Within PET-OMat-S (machine-learned potential), C4 Ta2 W1 Zr1 in C2/m is found to have a V/N of 11 Å³ per atom.